Calculated properties

crystal  symmetry  system  functional  remark  result
IrPdSi2  Pmc21  (010) surface, 6.1 Å film  PBEsol  -  surface energy σ 2.13 J m-2
tetragonal Sr2CaInN (strontium calcium indium nitride)  P4/mmm  Ba_Sr defect, substitution level 1/12  HSE06  -  substitution energy E_sub 0.32 eV
tetragonal intermetallic PtZn3  I4/mmm  -  optPBE-vdW  -  calculated band gap 0.00 eV
monoclinic Pd2WHfZr4Si8  Cm  -  PBEsol  -  formation energy from the elements -0.64 eV/atom
rhombohedral Ti2PS2  R-3m  vanadium-for-Ti substitution, substitution level 1/14  r²SCAN  doubtful: it includes the strain energy of another functional's geometry  substitution energy E_sub 1.21 eV
tetragonal ZnAg2SiO4  I-4  (100)-oriented surface, film thickness 12.4 Å  r²SCAN  -  surface energy σ 0.92 J m-2
orthorhombic Sb2OS2  Cmc21  (100)-oriented surface, film thickness 7.7 Å  rVV10  doubtful: the cells may differ in a second way, such as a distortion that only some of them made, so their differences needn't come from the stated change  calculated band gap 1.20 eV
Sr2CoPtO6  -  (100) film, about 8 Å thick  HSE06  -  calculated band gap 0.00 eV
hexagonal Sr2H3NO6  P-62m  Ba_Sr defect, substitution level 1/4  sX-LDA  -  calculated largest gap near EF 4.573 eV; calculated E_LUMO − E_HOMO 4.573 eV
rhombohedral Pb2TaRuO6 (lead tantalum ruthenium oxide)  R-3  (11-20)-oriented surface, film thickness 11.3 Å  HSE06  -  calculated band gap 1.34 eV
intermetallic MgRuGa  -  thin (100)-oriented layer, thickness ≈ 10 Å, indices referred to the ordered cell, Zn substituted for the outermost Ga  r²SCAN  -  calculated band gap 0.00 eV
tetragonal intermetallic Ba5Sr4Mg  P4/mmm  -  HSE06  doubtful: it includes the strain energy of another functional's geometry  formation energy from the elements -0.01 eV/atom
scheelite-type CaMoO4  I41/a  H substituting for O, 1 in 16  LDA  -  total spin magnetic moment of the cell 1 μ_B; largest on-site spin moment 0.631 μ_B
orthorhombic AuSnSb (gold tin antimonide)  Pbca  -  OFR2  -  density of states N(E) averaged over approximately EF ± 0.4 eV 0.313 states/eV per atom
RbAgF2  R-3m  (10-10) surface, 11.8 Å film  HSE06  -  E_vac − E_VBM 4.94 eV
monoclinic intermetallic Ni7RhPd2  C2  -  HSE06  doubtful: the cells may be in different spin or electronic states, so their differences needn't come from the stated change  E_mix (ref. Rh4Pd and Ni4Pd, both Immm) -45.67 meV atom⁻¹
hexagonal intermetallic CaYPt4In2  P-6m2  -  PET-OMat-S (machine-learned potential)  -  C44 31.28 GPa; Poisson's ratio νH in the Hill approximation 0.345; isotropic aggregate VP 3.493 km s⁻¹; aggregate shear-wave velocity VS 1.700 km s⁻¹; ΘD (elastic) 206.6 K
Au2SbTe  R-3m  (11-20) surface, 6.1 Å film  r²SCAN  -  work function Φ 4.47 eV
tetragonal ordered Mg0.25Zn0.75O  I4/mmm  Va_O[0] defect (next to 2 Mg and 4 Zn), 40-atom simulation cell, with respect to the elemental phases  HSE06  doubtful: it includes the strain energy of another functional's geometry  energy of formation 5.06 eV
Cd2Zn3STe4  Cm  neutral H interstitial, 40-atom cell, from the pure elements  r2SCAN+D4  -  energy of formation 1.14 eV
tetragonal Ti3Ge (titanium germanide)  I4/mmm  Si_Ge defect, substitution level 1/9  MS-B86bl  doubtful: it includes the strain energy of another functional's geometry  substitution energy E_sub 0.05 eV
hexagonal CdZn2S3 (cadmium zinc sulfide)  P63mc  Mg_Zn defect (site 2 of 2), substitution level 1/16  HSE06  -  calculated largest gap near EF 2.707 eV; calculated E_LUMO − E_HOMO 2.707 eV
tetragonal intermetallic Ru4RhPt3  P4mm  (110)-oriented surface, film thickness 9.5 Å  LDA  doubtful: it includes the strain energy of another functional's geometry  surface energy σ 3.29 J m-2
monoclinic intermetallic HfAu5  C2/m  Va_Au[0] defect (site 3 of 3), 36-atom supercell  r²SCAN  -  density of states N(E) averaged over approximately EF ± 0.4 eV 0.414 states/eV per atom
Rh5Sn  C2/m  -  PET-OMat-S (machine-learned potential)  -  bulk modulus 213 GPa
hexagonal intermetallic Hf5In  P-62m  -  r²SCAN  -  density of states N(E) averaged over approximately EF ± 0.4 eV 0.728 states/eV per atom
ZrCu2Zn  Fm-3m  (110) surface, 8.7 Å film  MS1  -  work function Φ 3.83 eV
MnNi2Al3  P4/mmm  (110) surface, 5.9 Å film  HSE12  -  density of states N(E) averaged over approximately EF ± 0.2 eV 0.257 states/eV per atom; electron spin polarization in an energy window around EF -17.39 %; largest on-site spin moment 4.091 μ_B
trigonal Al4PAsSb2  P3m1  Va_Al[0] defect (next to 3 P and 1 Sb), 32-atom supercell  HSE06  doubtful: the moment doesn't fit the electron count, so bands are partly filled on this k-mesh  calculated largest gap near EF 0.550 eV; calculated E_LUMO − E_HOMO 0.000 eV; total spin magnetic moment of the cell 2 μ_B; largest on-site spin moment 0.354 μ_B
monoclinic intermetallic FeCoPt2  Cm  (010)-oriented surface, film thickness 6.7 Å  PBEsol  -  density of states N(E) averaged over approximately EF ± 0.2 eV 0.998 states/eV per atom; electron spin polarization in an energy window around EF -51.69 %; largest on-site spin moment 3.112 μ_B
As3SeS2Cl3  R3  -  rVV10  -  electron band mass 0.43 m₀
monoclinic NbTeSeI2  C2/m  isolated sheet, 2L  HSEsol  -  calculated band gap 1.60 eV